Calculations on H2 adsorbed on a full inhibitor layer of ethanol (bound by EtOH + OH* → C2H5O* + H2O; 3.4 per nm²) on amorphous SiO2 with 4.1 OH per nm² (1.45 nm² cell) with HSE06-D3(BJ)//r²SCAN+rVV10 (remark: r2SCAN+rVV10 missed its lab check on layers' densities and losses; one patch of a glass that a learned potential made; the slab has a lower form) yield a molecular ΔE_ads (negative for binding) of -0.12 eV.
With rev-vdW-DF2, we obtain for tBuSH adsorbed on bare Cu(111) (coverage 1.14 per nm², intact) a shortest S-Cu bond length between adsorbate and surface of 2.34 Å.
Calculations on La-doped tetragonal (P42/nmc) HfO2 with La on 12.5% of cation sites and compensating vacancies on 3.12% of O sites (on a (111) polar-phase template at +2% epitaxial strain, in its own energetically favored orientation, one Hf28La4O62 quasirandom configuration) with r²SCAN+rVV10 (remark: the tetragonal cell is distorted, and is tetragonal only on average) yield a density (ρ) of 9.757 g cm⁻³ and an effective polar phonon frequency of 261 cm^-1.
Calculations on the aqueous oxidation of the Si-Si bond of SiF2-Si on an edge of a ten-atom cage cut from silicon and capped with H, as on a (100) face (a cluster model of silicon) by peracetic acid (3 further explicit waters, etchant at 1 mol/L, multistep oxidation) with PBE0-D3(BJ)/SMD//B3LYP-D4 (remark: this method missed its lab check) yield a Gibbs free energy of association of the separated reactants into the reactant complex at 25 °C of 19.8 kJ mol⁻¹, an activation free energy ΔG‡ from the isolated reactants to TS1 at 25 °C (H transfer with formation of the Si-O bond) of 40.9 kJ mol⁻¹, a ΔG of the adduct intermediate with respect to the separate reactants at 25 °C of 34.7 kJ mol⁻¹, a Gibbs free energy change from the separate reactants to transition state 2 (Si–O bond formation, Si–Si and O–O bond rupture, H transfer) at 25 °C of 45.8 kJ mol⁻¹ and a Gibbs free energy of the product complex relative to the separated reactants at 25 °C of -478.0 kJ mol⁻¹.
Calculations on an extra rubidium atom in CH2-bridged organosilicate glass (SiCOH) with a CH2 bridge fraction of 0.25 (Fermi level at the middle of the band gap) with DD-PBE0 on r²SCAN geometries (remark: not checked against measurements; the glass is a bond-switching model) yield an equilibrium charge state of 1 e.
Calculations on the reaction Mo(CO)6 → MoC6O6(NH2)* (in which the surface's Si-N bond parts, with what it took from the surface in brackets) at a full inhibitor layer of trichloro(propyl)silane (bound by Si(nPr)Cl3 + H* → SiC3H7Cl2* + HCl; 2.6 per nm²), less one molecule per cell, on amorphous Si3N4 with 4.3 NH2 and 4.3 NH per nm² (1.16 nm² cell, gas at 10 Pa) with transition-state theory on HSE06-D3(BJ)//r²SCAN+rVV10 (remark: not checked against measurements; from a constrained structure, not a true saddle; its edge-sharing tetrahedra may be unusually reactive; one patch of a glass that a learned potential made; the product can fall back, so it assumes a further step that takes 1 s; the slab has a lower form; with estimated vibrations) yield a log10 of the net rate per site in s⁻¹ at 150 °C, ignoring competing reactions of -18.6, a log10 of the net rate per site in s⁻¹ at 250 °C, ignoring competing reactions of -16.0 and a log10 of the net rate per site in s⁻¹ at 350 °C, ignoring competing reactions of -15.5.
Calculations on the second intermediate in the aqueous cleavage of the Si-Si bond of SiHF-Si on an edge of a ten-atom cage cut from silicon and capped with H, as on a (100) face (a cluster model of silicon) by HF (3 further explicit waters, etchant at 1 mol/L, associative path; at this point: with the bond broken and a new group on the center) with ωB97M-V/SMD//B3LYP-D4 yield a Wiberg bond index (WBI) for the Si-Si bond to the departing group of 0.04, a partial charge on the central Si from IAO population analysis of 1.32 e and an IAO-derived partial atomic charge on the Si being displaced of -0.30 e.
Calculations on gaseous RhI3 with ωB97M-V//PBE0-D3(BJ) yield a singlet–triplet gap, E(triplet) − E(singlet) of 32.4 kJ mol⁻¹ and an energy of the quintet relative to the singlet of 56.3 kJ/mol.
Calculations on a surface O atom (bonded to 4 Ga; 1.6 Å below the adsorbate-free surface's top heavy atom) beside reacted EtSH (split into C2H5S (on Ga) and H (on O)) on adsorbate-free β-Ga2O3(010) (coverage 0.73 × 10¹⁴ cm⁻²) with r²SCAN ΔSCF on r²SCAN+rVV10 geometries (remark: its lab check passed, but had no case like this; the surface is metastable, as it has a lower form; other products may be lower) yield an EB(O 1s) (adsorbate-free surface E_vac = 0, calibrated to one experimental line) of 536.83 eV, an O 1s chemical shift referenced to the substrate's own O 1s line of 0.49 eV, an initial-state part of BE(O 1s) − BE(substrate O 1s) of 0.78 eV and a final-state (screening) contribution to the O 1s binding energy shift from the substrate line of -0.29 eV.
Calculations on the initial uptake of tetrakis(dimethylamido)hafnium after the inhibitor bis(dimethylamino)dimethylsilane (100 Pa; a full layer wherever it stays) on clean (110) surface of molybdenum in comparison with amorphous HfO2 bearing 6.7 OH per square nanometer (precursor partial pressure 10 Pa) with transition-state theory on optB88-vdW//r²SCAN+rVV10 (no better than guessing on published processes) (remark: r2SCAN+rVV10 missed its lab check on sticking probabilities; first steps on ideal surfaces, not a film's selectivity; one patch of a glass that a learned potential made; the limits are for a further step that takes 1 s or no time; this approach missed its lab check on selectivity; uptake on HfO2 is rough; uptake on Mo(110) may be too high) yield a lower bound on log10 of the ratio of uptake rates, Mo(110) to HfO2, at 150 °C of -11.5, a lower bound on log10 of the ratio of uptake rates, Mo(110) to HfO2, at 250 °C of -9.1, a lower bound on log10 of the ratio of uptake rates, Mo(110) to HfO2, at 350 °C of -7.4, a log10(uptake rate on Mo(110) / uptake rate on HfO2) at 150 °C, upper limit of -4.6, a log10(uptake rate on Mo(110) / uptake rate on HfO2) at 250 °C, upper limit of -3.4 and a log10(uptake rate on Mo(110) / uptake rate on HfO2) at 350 °C, upper limit of -2.6.
With CCSD(T)//PBE0-D3(BJ), we obtain for the gas-phase reaction Nb(NtBu)Br3 → Nb(NtBu)Br2 + Br (remark: not checked against measurements) a BDE at 298 K of 378.9 kJ mol⁻¹.
With ωB97M-V/SMD//B3LYP-D4, we obtain for Si nitride Si-N bond cleavage by H2PO4⁻ (SiF3-N(SiH3)2 cluster, aqueous phase) (1 M etchant, 3 more waters treated explicitly, associative channel) (remark: this method missed its lab check) a ΔG(separated reactants → adduct IM3) at 25 °C of -4.8 kJ mol⁻¹, a Gibbs free energy of the fourth transition state (H transfer) relative to the separated reactants at 25 °C of 7.5 kJ mol⁻¹, a Gibbs free energy change from the separated reactants to the fourth intermediate (an adduct) at 25 °C of -18.3 kJ mol⁻¹, a ΔG of the fifth intermediate (adduct) vs. separated reactants at 25 °C of -26.1 kJ mol⁻¹, a Gibbs energy of the sixth activated complex (Si-N cleavage) minus the summed Gibbs energies of the isolated reactants at 25 °C of -18.7 kJ mol⁻¹ and a Gibbs free energy of the product complex relative to the separated reactants at 25 °C of -37.8 kJ mol⁻¹.
Calculations on MoCl5 adsorbed on a full inhibitor layer of aniline (bound by aniline + OH* → C6H6N* + H2O; 3.9 per nm²), less one molecule per cell, on amorphous Ta2O5 with 4.7 OH per nm² (1.27 nm² cell) with rev-vdW-DF2//r²SCAN+rVV10 (remark: not checked against measurements; one patch of a glass that a learned potential made; the adsorbed precursor is ionized, so this holds only at about one per cell; the slab has a lower form) yield a molecular ΔE_ads (negative for binding) of -0.83 eV.
Calculations on a two-atom system of uncharged Ge and I in free space (lowest-lying state found, measured from the free-atom dissociation limit) with scalar-relativistic Hartree-Fock (remark: not checked against measurements) yield an interaction potential at an internuclear distance of 1.3 Å of 57.57 eV, an interaction potential at an internuclear distance of 1.4 Å of 39.04 eV, an interaction potential at an internuclear distance of 1.5 Å of 26.22 eV, an interaction potential at an internuclear distance of 1.6 Å of 17.24 eV, an interaction potential at an internuclear distance of 1.8 Å of 6.555 eV and an interaction potential at an internuclear distance of 2 Å of 1.456 eV.
With LC-ωPBE-D3(BJ)/SMD//B3LYP-D4, we obtain for the Ge–Si oxidation reaction between HO2⁻ and the GeH2(SiH3)–SiH3 molecular cluster model of SiGe in aqueous solution (with 2 extra water molecules treated explicitly, 1 mol L⁻¹ etchant, oxidation via a multistep mechanism) (remark: this method missed its lab check; the vibrations don't confirm a saddle) a ΔG‡(TS1) vs. separated reactants (Si–O formation, 25 °C) of 37.8 kJ mol⁻¹.
With r²SCAN+rVV10, we obtain for the ligand transfer O* + SF4 → O-SF3* + F*, which hands F to a top Y atom (originally bonded to 5 O) on pristine bixbyite Y2O3(111) surface (1.94 nm² surface cell) (remark: not checked against measurements; the ligand ends on another atom) a lowest reaction energy found among the sites, separated reactants to product of -4.05 eV.
Calculations on the aqueous-phase ligand exchange between [BF3(H2O)] and F⁻ yielding [BF4]⁻ + H2O with r²SCAN-D4/SMD//B3LYP-D4 with no outer waters (remark: the same calculation in ωB97M-V/SMD missed its lab check; the method's mean absolute error on like measurements is 8.8 log units) yield a log K for binding at 25 °C of 25.2.
Calculations on S substituting for Si at the (113) twin boundary in C54 TiSi2 (substituting for Si 2.1 Å from the boundary plane, one solute atom per 0.72 nm², with a the shortest axis and c the longest) with DFT (r2SCAN) (remark: not checked against measurements) yield an energy change on moving the solute from a substitutional site in bulk TiSi2 to the segregation site of -0.29 eV.
With DFT (r2SCAN), we obtain for an In atom (with a share of the trapped electrons; neighbours O at 2.13, 2.20, 2.21 and 2.32 Å; nearest metal Ga at 2.70 Å; 2.87 Å from the defect) at interstitial H (charge -1; as a hydroxyl; nearest metals Zn at 2.5 Å, Ga at 2.6 Å, In at 2.8 Å, In at 2.9 Å and In at 3.0 Å) in amorphous 2:3:1 indium-gallium-zinc oxide (remark: not checked against measurements; a learned potential made the glass; metals trap two of the electrons, and in HSE06 such forms are almost never as stable as charge +1; includes a lasting rearrangement of the glass; without the cell's charged background, about 0.2 eV higher per unit of positive charge; with the core hole its sign may differ) an In 1s binding energy shift without final-state effects, relative to the In average in the defect-free film of 0.00 eV and an initial-state ΔBE(In 1s) vs. the same atom without the defect of -0.29 eV.
Calculations on the gas-phase dissociative electron attachment e⁻ + BMe(OH)2 → BMe(OH) + OH⁻ with ωB97M-V//ωB97X-D3(BJ) (remark: not checked against measurements) yield a thermochemical reaction threshold ΔE(0 K) of 4.65 eV.
With optB88-vdW//r²SCAN+rVV10, we obtain for the reaction [C4H10O3P]H* + MoCl5 → [C4H10O3P]MoCl4* + HCl at a full inhibitor layer of butylphosphonic acid (bound by BuPO3H2 + OH* → PC4H10O3* + H2O; 3.3 per nm²) on amorphous HfO2 with 6.7 OH per nm² (1.19 nm² cell) (remark: not checked against measurements; one patch of a glass that a learned potential made; the separated products may be too high) a ΔE, separated reactants → separated products of 0.43 eV.
With LAK, we obtain for BaSi2 in P6/mmm (r2SCAN structure) (remark: the lattice has imaginary phonons at 295 K in one or more functionals) a Sharvin conductance per unit area through the (0001) plane of 0.313 ×10¹⁵ S/m², a Sharvin conductance per unit area through the (10-10) plane of 0.681 ×10¹⁵ S/m², a Sharvin conductance per unit area through the (11-20) plane of 0.685 ×10¹⁵ S/m² and a Sharvin conductance per unit area through the (10-11) plane of 0.587 ×10¹⁵ S/m².
Calculations on an ordered alloy formed by replacing 1 out of every 2 Ga atoms with Sc in Ga1 N1 in P63mc (wurtzite, charge-neutral GaScN2 cell, space group P3m1, Sc occupying entire (0001) planes, (10-10)[-12-10] shear with all other stress components relaxed) with DFT (PBEsol) yield a τ_true(γ = 1.4%) of 0.96 GPa, a τ_true(γ = 3.5%) of 2.37 GPa, a τ_true(γ = 7%) of 4.50 GPa, a τ_true(γ = 10.5%) of 6.15 GPa, a τ_true(γ = 14%) of 7.23 GPa and a τ_true(γ = 17.5%) of 7.60 GPa.
Calculations on the gas-phase reaction SiH3N(C(CH3)(NCH3))(CH3) → SiH3N(C(CH3)(N))(CH3) + CH3 with optB88-vdW//PBE0-D3(BJ) (remark: not checked against measurements) yield a 298 K enthalpy of reaction of 321.0 kJ mol⁻¹.
Calculations on the Cl⁻ + SnI2⁺ (rearranged) ion-pair channel of gas-phase SnClI2 under electron impact with B2GP-PLYP-D3(BJ)//ωB97X-D3(BJ) (remark: not checked against measurements) yield a thermochemical reaction threshold ΔE(0 K) of 7.16 eV.
Calculations on the reaction Ir(EtCp)(chd)* → Ir(cyclo[C(CHCH3)CHCHCHCH])(chd)* + H* on Ir(111) precovered with 7.4 O per nm² (1.61 nm² cell, chd: 1,3-cyclohexadiene) with harmonic transition-state theory on RPBE//rev-vdW-DF2 (remark: includes a transfer of charge that depends on the cell, and is probably overstated; an adsorbed state may be short-lived; the barrier may be too high, as the path starts above the reactants' lowest state; may be too fast, as any rise to the separated fragments isn't counted; the reactant is unbound in this method, so this means little) yield a log10(k1/s⁻¹), forward step, T = 200 °C of -4.5, a log10(k1/s⁻¹), forward step, T = 300 °C of -1.6 and a log10(k1/s⁻¹), forward step, T = 400 °C of 0.4.
With DFT (r2SCAN), we obtain for an In atom (with a share of the trapped electrons; neighbours O at 2.12, 2.17, 2.20 and 2.25 Å; nearest metal In at 2.87 Å; 2.12 Å from the defect) at an O vacancy holding one H (charge -1; as H on metal; the missing O was bonded to 3 In; nearest metals In at 2.1 Å, In at 2.1 Å, In at 2.2 Å, Ga at 3.3 Å and In at 3.3 Å) in amorphous 2:1:2 indium-gallium-zinc oxide (remark: such values missed their lab check, which had only other elements; a learned potential made the glass; metals trap two of the electrons, and in HSE06 such forms are almost never as stable as charge +1) an indium-115 quadrupolar coupling C_Q of -193 MHz and an asymmetry parameter η of the electric field gradient tensor of 0.56.
Calculations on trimethylgallium adsorbed on a full inhibitor layer of (dimethylamino)trimethylsilane (bound by SiMe3(NMe2) → SiC5H14N* + ½ H2; 2.0 per nm²) on bare Mo(110) surface (1.54 nm² slab cell, gas phase at 10 Pa) with transition-state theory on rev-vdW-DF2//r²SCAN+rVV10 (remark: not checked against measurements; it binds more strongly between the inhibitors; rates may be too high at low temperature; with estimated vibrations) yield a log₁₀ of the equilibrium fractional surface coverage of the undissociated molecule at 250 °C, reactions excluded of -9.5.
Calculations on H_i in a-InGaZnO4 (168-atom model no. 8) with HSE06 (relaxed in HSE06) (remark: a learned potential made the glass; not checked against measurements; the RPA puts such levels lower in energy) yield a level depth EC − ε(+1/-1) with each charge at its own most stable site (charge -1 limited to the hydride form) of -0.84 eV and a (+1/-1) charge transition level below the conduction band minimum, between the most stable site of each charge state of -0.62 eV.
Calculations on an O atom (neighbours In at 2.03 Å (which has 4 O), In at 2.15 Å (5 O), In at 2.36 Å (6 O); 1.37 Å from the defect) at an O vacancy (charge +2; the missing O was bonded to 3 In; nearest metals In at 2.1 Å, In at 2.3 Å, In at 2.5 Å, In at 2.9 Å and In at 3.4 Å) in amorphous In-Ga-Zn oxide (In:Ga:Zn = 10:1:1) (1 eV broadening, energy scale calibrated to ZnO's measured peak) with r²SCAN with half a core hole (remark: not checked against measurements; a learned potential made the glass) yield an O K-edge XAS peak cross-section (1st of 2 peaks) of 1.21 Mb and an absolute height of the 2nd of 2 peaks in the oxygen K-edge absorption spectrum of 0.50 Mb.
With ωB97M-V//PBE0-D3(BJ), we obtain for the gas-phase reaction InCl2(OH) → InCl(OH) + Cl (remark: not checked against measurements) a BDE at 298 K of 366.0 kJ mol⁻¹, a Gibbs energy change on reaction at 298 K and 1 bar of 327 kJ mol⁻¹, a Gibbs energy change on reaction at 500 K and 1 bar of 299 kJ mol⁻¹ and a Gibbs energy change on reaction at 700 K and 1 bar of 272 kJ mol⁻¹.
With hybrid DFT (HSE06), we obtain for tetragonal (P42/nmc) ZrO2 with La on 6.25% of the cation sites, compensating vacancies on 1.56% of the O sites and uncompensated vacancies on 3.12% of the O sites (stress-free, one quasi-random Zr30La2O61 cell) (remark: not checked against measurements) a shortest edge length of the pseudo-cubic unit cell of 5.107 Å, a length of the middle pseudocubic axis of 5.111 Å and a maximum pseudocubic lattice parameter of 5.220 Å.